formula & space group & case & method & remark & result \\
\hline
Hg2GeTe4 & I-4 & (101) surface & r²SCAN+rVV10 & may be polar & γ_surf 0.41 J m-2 \\
rock-salt ZrC & Fm-3m & dilute Ta solute & r2SCAN meta-GGA & - & Ta solution enthalpy -1.80 eV; Ta solution enthalpy at saturation -0.08 eV; volume change per Ta solute atom -4.8 Å3 \\
monoclinic cadmium orthovanadate (Cd₃V₂O₈) & P2₁, no. 4 & - & r2SCAN meta-GGA & - & shear modulus of elasticity 31 GPa; Young's modulus of elasticity 85 GPa \\
hexagonal Sc₅Te₃ & P6₃/mcm, no. 193 & - & r²SCAN+rVV10 & - & shear modulus of elasticity 32 GPa; Young's modulus of elasticity 85 GPa \\
CaGdTh(PO4)3 & P1 & - & r2SCAN meta-GGA & - & heat of formation -3.22 eV atom⁻¹ \\
orthorhombic Pb₂La₅As & Pbam, no. 55 & - & r²SCAN+rVV10 & - & maximum magnetic moment on an individual atom 0.10 μB; μ0M 0.00 T; Fermi-level spin polarization magnitude 0.00 %; ferromagnetic stabilization energy relative to the lowest competing magnetic order -24 meV per magnetic atom \\
hexagonal Cr₅N₆ & P6₃/mcm, no. 193 & Fe interstitial defect (Feᵢ) & r2SCAN meta-GGA & may include the filling of a band & binding energy Eb of one inserted Fe atom -0.83 eV \\
HfTaSe & P4/nmm & - & r²SCAN+rVV10 & - & ρ 12.21 g/cc; E_compound − E_competing phases 44 meV atom⁻¹; cohesive energy of the solid 6.78 eV atom⁻¹; N(EF) 0.62 per eV per atom \\